{"formula": "lithium aluminum selenide", "sg": "No. 33", "case": "neutral Al vacancy (V_Al), simulation box of 32 atoms", "xc": "LDA", "net spin moment of the cell [μB]": 1, "largest spin moment on one atom [μB]": 0.370}
{"formula": "L21 GaMnCo2", "case": "Pd incorporated on the Mn sublattice (Pd_Mn), site fraction 1/8", "xc": "LDA", "remark": "doubtful", "net spin moment of the cell [μB]": 31.18}
{"formula": "MgH6Cu3O6Cl2", "sg": "No. 164", "case": "F incorporated on the O sublattice (F_O), site fraction 1/18", "xc": "N12", "net spin moment of the cell [μB]": 8, "largest spin moment on one atom [μB]": 0.581}
{"formula": "O1-NiO2", "sg": "P-3m1", "case": "Cu substituting for Ni, 1 in 9", "xc": "PBEsol", "remark": "doubtful", "net spin moment of the cell [μB]": 0.000, "largest spin moment on one atom [μB]": 0.000}
{"formula": "KNa2BiBr6", "sg": "R3", "case": "neutral K interstitial, 30-atom cell", "xc": "LDA", "net spin moment of the cell [μB]": 0.989, "largest spin moment on one atom [μB]": 0.388}
{"formula": "titanium trisulfide", "sg": "No. 11", "case": "Al incorporated on the Ti sublattice (Al_Ti), site fraction 1/8", "xc": "optB88-vdW", "remark": "doubtful", "net spin moment of the cell [μB]": 0.001, "largest spin moment on one atom [μB]": 0.000}
{"formula": "VTiO4", "sg": "No. 29", "case": "Al incorporated on the vanadium sublattice (Al_V), site fraction 1/8", "xc": "r2SCAN", "remark": "doubtful: the cell isn't fully relaxed", "net spin moment of the cell [μB]": 6, "largest spin moment on one atom [μB]": 0.806}
{"formula": "ordered Ga0.75Al0.25Se0.75S0.25", "sg": "No. 156", "case": "Cl incorporated on the Se sublattice (Cl_Se) (site 6 of 6), site fraction 1/18", "xc": "rVV10", "remark": "doubtful", "net spin moment of the cell [μB]": 0.245, "largest spin moment on one atom [μB]": 0.023}
{"formula": "NbCl3I", "sg": "No. 12", "case": "Se incorporated on the Cl sublattice (Se_Cl) (2-fold site), site fraction 1/18", "xc": "WC", "net spin moment of the cell [μB]": 1, "largest spin moment on one atom [μB]": 0.459}
{"formula": "stannite CZTSe", "case": "Co incorporated on the Cu sublattice (Co_Cu), site fraction 1/8", "xc": "BEEF-vdW", "remark": "doubtful: the moment doesn't fit the electron count, so bands are partly filled on this k-mesh", "net spin moment of the cell [μB]": 2.446, "largest spin moment on one atom [μB]": 2.063}
{"formula": "β-silicon nitride", "case": "Nb incorporated on the Si sublattice (Nb_Si), 8.33% Nb doping", "xc": "r2SCAN-L", "net spin moment of the cell [μB]": 1}
{"formula": "inverse spinel NiFe2O4", "sg": "Imma", "case": "Co substituting for Ni, 1 in 4", "xc": "r2SCAN+rVV10", "net spin moment of the cell [μB]": 45, "largest spin moment on one atom [μB]": 4.000}
{"formula": "SnTl2SrCl6", "sg": "No. 146", "case": "neutral Tl vacancy (V_Tl) (site 2 of 2), simulation box of 30 atoms", "xc": "r2SCAN", "net spin moment of the cell [μB]": 1, "largest spin moment on one atom [μB]": 0.304}
{"formula": "Sr5Cu2O8", "sg": "I4/mmm", "case": "neutral B interstitial, 45-atom cell", "xc": "PBEsol", "remark": "doubtful: the moment doesn't fit the electron count, so bands are partly filled on this k-mesh", "net spin moment of the cell [μB]": 0.556, "largest spin moment on one atom [μB]": 0.098}
{"formula": "SnSi11", "sg": "No. 6", "case": "neutral Si vacancy (V_Si) (site 8 of 11), simulation box of 24 atoms", "xc": "r2SCAN", "remark": "doubtful", "net spin moment of the cell [μB]": 0.296, "largest spin moment on one atom [μB]": 0.029}
{"formula": "LaTiNO2", "sg": "P1", "case": "As substituting for O (site 6 of 8), 12.5% As", "xc": "r2SCAN+D3(BJ)-ATM", "remark": "doubtful: the moment doesn't fit the electron count, so bands are partly filled on this k-mesh", "net spin moment of the cell [μB]": 0.875, "largest spin moment on one atom [μB]": 0.352}
{"formula": "ordered Mg0.2Cd0.8Te", "sg": "No. 160", "case": "Bi incorporated on the Te sublattice (Bi_Te) (site 4 of 5), site fraction 1/20", "xc": "PBEsol", "remark": "doubtful: the moment doesn't fit the electron count, so bands are partly filled on this k-mesh", "net spin moment of the cell [μB]": 0.556, "largest spin moment on one atom [μB]": 0.136}
{"formula": "CsClF2", "sg": "Pnnm", "case": "neutral Cl vacancy, 32-atom cell", "xc": "r2SCAN+D3(BJ)", "net spin moment of the cell [μB]": 1, "largest spin moment on one atom [μB]": 0.310}
{"formula": "LuScHfO5", "sg": "Cmc21", "case": "N substituting for O (site 2 of 5), 1 in 20", "xc": "PBEsol", "net spin moment of the cell [μB]": 1, "largest spin moment on one atom [μB]": 0.527}
{"formula": "fluorite calcium fluoride", "case": "W incorporated on the Ca sublattice (W_Ca), site fraction 1/8", "xc": "WC", "net spin moment of the cell [μB]": 4, "largest spin moment on one atom [μB]": 2.472}
{"formula": "NaIn2GaI4", "sg": "P2/m", "case": "neutral I vacancy (next to 1 Ga, 3 In and 2 Na), 32-atom cell", "xc": "vdW-DF-C09", "net spin moment of the cell [μB]": 1, "largest spin moment on one atom [μB]": 0.278}
{"formula": "AlCa2GeAs", "sg": "No. 2", "case": "Pb incorporated on the As sublattice (Pb_As), site fraction 1/6", "xc": "LDA", "remark": "doubtful", "net spin moment of the cell [μB]": 0.286, "largest spin moment on one atom [μB]": 0.123}
{"formula": "barium tungstate", "sg": "No. 11", "case": "N incorporated on the O sublattice (N_O) (site 2 of 3), site fraction 1/16", "xc": "v2-sregTM", "net spin moment of the cell [μB]": 1.01, "largest spin moment on one atom [μB]": 0.453}
{"formula": "Sn4AgRh2", "sg": "No. 166", "case": "Fe incorporated on the Rh sublattice (Fe_Rh), site fraction 1/8", "xc": "r2SCAN", "remark": "doubtful", "net spin moment of the cell [μB]": 2.003}
{"formula": "arsenic dioxide", "case": "Br incorporated on the O sublattice (Br_O) (site 1 of 3) in a sheet, site fraction 1/16", "xc": "LDA", "net spin moment of the cell [μB]": 1, "largest spin moment on one atom [μB]": 0.315}
{"formula": "Cd3O2S", "sg": "Cc", "case": "As substituting for S, 1 in 6", "xc": "r2SCAN+D3(BJ)-ATM", "net spin moment of the cell [μB]": 1, "largest spin moment on one atom [μB]": 0.383}
{"formula": "ordered InCl0.25I0.75", "sg": "No. 65", "case": "Zn incorporated on the In sublattice (Zn_In) (next to 1 Cl and 5 I), site fraction 1/16", "xc": "r2SCAN", "net spin moment of the cell [μB]": 1, "largest spin moment on one atom [μB]": 0.389}
{"formula": "ordered MoSe1.5Te0.5", "sg": "No. 160", "case": "neutral Mo antisite on the Te site (Mo_Te), simulation box of 24 atoms", "xc": "r2SCAN+rVV10", "net spin moment of the cell [μB]": 2, "largest spin moment on one atom [μB]": 1.839}
{"formula": "AgNi2GaF8", "sg": "Cmmm", "case": "neutral Ni vacancy, 24-atom cell", "xc": "r2SCAN+rVV10", "net spin moment of the cell [μB]": 6, "largest spin moment on one atom [μB]": 1.809}
{"formula": "Bi2Mn2Ca", "sg": "No. 164", "case": "Fe incorporated on the Mn sublattice (Fe_Mn), site fraction 1/12", "xc": "TM", "remark": "doubtful: the moment doesn't fit the electron count, so bands are partly filled on this k-mesh", "net spin moment of the cell [μB]": 7.33, "largest spin moment on one atom [μB]": 4.082}
{"formula": "ordered Mg0.5Cd0.5Se", "sg": "No. 156", "case": "P incorporated on the Se sublattice (P_Se) (site 5 of 6), site fraction 1/24", "xc": "r2SCAN+rVV10", "net spin moment of the cell [μB]": 1, "largest spin moment on one atom [μB]": 0.447}
{"formula": "ZrHfLa2O7", "sg": "No. 74", "case": "neutral La vacancy (V_La) (site 2 of 2), simulation box of 44 atoms", "xc": "r2SCAN", "net spin moment of the cell [μB]": 2.969, "largest spin moment on one atom [μB]": 0.375}